Calculated properties

Q: What does r2SCAN give for Au₁₄CrSb [Amm2]?
A: The V/N is 17.9 Å3/atom.

Q: What does r²SCAN+rVV10 give for CaBr₂·4H₂O [P-1]?
A: The mean Ca Bader volume is 12.6 Å³, the mean O Bader volume is 16.9 Å³, the mean H Bader volume is 2.1 Å³ and the mean Br Bader volume is 36.3 Å³.